First-principles data

According to PBE+SOC, ordered Mg0.5Cd0.5S in #166 (at 8 GPa) has a calculated direct gap E_g,dir of 1.695 eV.